Relaxed structures from a DFT study of Be on Y's site in YAl3N4 (Cm)

They can include metastable forms and reference structures, such as a clean host or a free molecule. Learned potentials proposed many of the starting structures, and made any amorphous part.

A periodic cell (Al27BeN36Y8, charge +1), relaxed in DD-RSH-CAM:
72
Lattice="0 -9.8123 0 9.1326 0 5.0285 -8.6343 -4.9061 5.0669" pbc="T T T"
Y 0.059 -6.82 0.127
Y 0.059 -2.985 0.124
N 0.139 -4.902 1.145
N 0.13 -9.014 1.237
N 0.13 -0.796 1.24
Al 1.802 -4.903 2.024
Al 1.925 -8.343 2.094
Al 1.925 -1.465 2.095
Al -1.302 -4.905 2.319
Al -1.387 -11.281 2.437
Al -1.388 -8.342 2.437
N -1.114 -6.616 3.252
N -1.114 -3.195 3.253
N 4.767 -4.908 3.426
N 4.787 -8.213 3.493
N 4.786 -1.603 3.491
N -1.269 -9.811 3.58
N 1.322 -11.402 3.912
N 1.322 -8.218 3.911
N 1.304 -4.904 3.892
N -4.682 -9.809 4.014
N -4.622 -6.523 3.999
N -4.623 -3.283 3.998
Al 0.451 -6.561 4.389
Al 0.45 -3.246 4.39
Al -5.552 -11.472 4.489
Al 0.394 -9.81 4.528
Al 6.421 -8.224 4.479
Al -5.552 -8.148 4.49
Al -5.581 -4.904 4.536
Al 6.418 -4.904 4.474
Al 6.419 -1.585 4.478
Y -2.611 -6.541 4.991
Y 3.234 -4.905 5.031
Y -2.612 -3.274 4.991
Y 3.24 -11.449 5.082
Y 3.239 -8.175 5.083
Y -2.778 -9.813 5.159
N -2.552 -11.511 6.414
N 3.299 -9.812 6.435
N -2.553 -8.116 6.414
N 3.322 -6.515 6.427
N -2.49 -4.907 6.362
N 3.321 -3.296 6.427
N -5.922 -11.519 6.52
N 6.012 -11.414 6.522
N 0.097 -9.811 6.539
N 6.012 -8.206 6.524
N -5.921 -8.1 6.522
N 0.125 -6.547 6.459
N 6.019 -4.903 6.502
N 0.125 -3.263 6.46
N -5.66 -4.904 6.575
Al 5.045 -6.526 7.147
Al -0.784 -4.904 7.14
Al 5.044 -3.282 7.147
Al -0.829 -11.466 7.169
Al 5.005 -9.81 7.17
Al -0.83 -8.156 7.169
Al 1.83 -6.512 7.543
Al -3.94 -4.908 7.514
Al 1.829 -3.303 7.545
Al -3.991 -11.499 7.561
Al 1.825 -9.814 7.58
Al -3.993 -8.129 7.56
N 1.927 -11.478 8.551
N 1.928 -8.15 8.55
N 1.796 -4.909 8.671
N -1.324 -11.473 9.066
N -1.324 -8.147 9.066
N -1.167 -4.904 9.062
Be 0.433 -4.903 9.766

A periodic cell (Al27BeN36Y8, charge -1), relaxed in DD-RSH-CAM with forces of up to 0.18 eV/Å left:
72
Lattice="0 -9.8123 0 9.1326 0 5.0285 -8.6343 -4.9061 5.0669" pbc="T T T"
Be -0.046 -9.811 0.044
N 0.121 -8.433 1.152
N 0.12 -1.379 1.152
N 0.145 -4.906 1.267
Al 1.79 -8.268 2.007
Al 1.832 -4.905 2.05
Al 1.791 -1.542 2.007
Al -1.293 -8.255 2.363
Al -1.314 -4.906 2.397
Al -1.293 -1.556 2.364
N -1.187 -6.572 3.37
N 4.715 -4.907 3.426
N -1.186 -3.239 3.37
N -1.215 -9.811 3.455
N 4.775 -8.192 3.474
N 4.774 -1.622 3.473
N 1.287 -8.185 3.906
N 1.291 -4.904 3.931
N 1.289 -1.623 3.906
N -4.641 -9.809 3.965
N -4.645 -6.517 3.995
N -4.644 -3.29 3.996
Al 0.405 -6.548 4.434
Al 6.344 -4.904 4.445
Al 0.406 -3.259 4.433
Al -5.529 -11.453 4.48
Al 0.395 -9.811 4.452
Al -5.531 -8.167 4.48
Al 6.414 -8.219 4.491
Al 6.413 -1.59 4.491
Al -5.626 -4.904 4.554
Y -2.71 -9.814 5.042
Y 3.217 -8.152 5.035
Y -2.672 -6.522 5.038
Y 3.212 -4.906 5.044
Y -2.671 -3.291 5.038
Y 3.219 -1.66 5.036
N 3.337 -9.812 6.35
N -2.574 -11.464 6.374
N -2.575 -8.162 6.373
N 3.311 -6.515 6.421
N -2.505 -4.906 6.435
N 3.311 -3.298 6.422
N -5.846 -11.471 6.521
N 0.094 -9.81 6.5
N -5.846 -8.151 6.521
N 6.002 -8.177 6.512
N 0.107 -6.546 6.504
N 6.006 -4.905 6.5
N 0.108 -3.263 6.504
N 6.002 -1.633 6.512
N -5.741 -4.904 6.574
Al -0.864 -11.453 7.134
Al 5.042 -9.811 7.117
Al -0.865 -8.169 7.134
Al 5.037 -6.536 7.141
Al 5.037 -3.275 7.143
Al -0.796 -4.905 7.236
Al -4.031 -11.474 7.518
Al 1.875 -9.813 7.497
Al -4.031 -8.153 7.518
Al -4.006 -4.907 7.531
Al 1.837 -6.501 7.574
Al 1.836 -3.312 7.574
N 2.004 -11.441 8.477
N 2.003 -8.185 8.476
N 1.797 -4.907 8.699
N -1.409 -11.442 9.003
N -1.409 -8.177 9.003
N -1.192 -4.904 9.145
Y 0.522 -11.556 10.078
Y 0.523 -8.07 10.079

A periodic cell (Al27BeN36Y8, net moment 1 μB), relaxed in DD-RSH-CAM:
72
Lattice="0 -9.8123 0 9.1326 0 5.0285 -8.6343 -4.9061 5.0669" pbc="T T T"
Y 0.033 -6.708 0.028
Y 0.033 -3.103 0.029
N 0.124 -8.598 1.178
N 0.136 -4.906 1.215
N 0.124 -1.214 1.179
Al 1.847 -8.291 2.042
Al 1.818 -4.905 2.039
Al 1.846 -1.519 2.042
Al -1.344 -11.345 2.396
Al -1.344 -8.28 2.396
Al -1.319 -4.907 2.367
N -1.168 -6.584 3.329
N -1.168 -3.228 3.329
N 4.73 -4.907 3.42
N -1.24 -9.812 3.491
N 4.773 -8.199 3.476
N 4.773 -1.615 3.474
N 1.3 -8.198 3.903
N 1.293 -4.904 3.913
N 1.3 -1.611 3.905
N -4.66 -9.81 3.976
N -4.643 -6.52 3.993
N -4.643 -3.287 3.992
Al 0.419 -6.553 4.413
Al 6.364 -4.904 4.449
Al 0.419 -3.256 4.413
Al -5.54 -11.459 4.476
Al 0.392 -9.811 4.472
Al -5.54 -8.162 4.477
Al 6.408 -8.22 4.479
Al -5.616 -4.904 4.541
Al 6.408 -1.589 4.479
Y 3.222 -8.158 5.05
Y -2.658 -6.525 5.018
Y 3.217 -4.906 5.034
Y -2.658 -3.289 5.017
Y 3.223 -1.653 5.049
Y -2.74 -9.814 5.08
N -2.572 -11.482 6.383
N 3.321 -9.812 6.375
N -2.573 -8.146 6.383
N 3.312 -6.515 6.42
N -2.505 -4.907 6.406
N 3.312 -3.297 6.42
N -5.879 -11.487 6.517
N 0.09 -9.811 6.503
N 6.006 -8.186 6.511
N -5.878 -8.135 6.517
N 0.11 -6.546 6.484
N 6.008 -4.904 6.494
N 0.11 -3.264 6.485
N 6.006 -1.623 6.509
N -5.72 -4.904 6.57
Al -0.856 -11.458 7.138
Al 5.026 -9.81 7.13
Al -0.856 -8.165 7.138
Al 5.037 -6.53 7.141
Al 5.036 -3.28 7.141
Al -0.797 -4.905 7.194
Al -4.023 -11.482 7.528
Al 1.852 -9.814 7.515
Al -4.023 -8.145 7.528
Al -3.987 -4.907 7.519
Al 1.83 -6.506 7.553
Al 1.829 -3.309 7.554
N 1.967 -11.451 8.498
N 1.967 -8.177 8.498
N 1.787 -4.908 8.687
N -1.376 -11.451 9.021
N -1.376 -8.169 9.021
N -1.185 -4.904 9.111
Be 0.437 -4.905 9.966
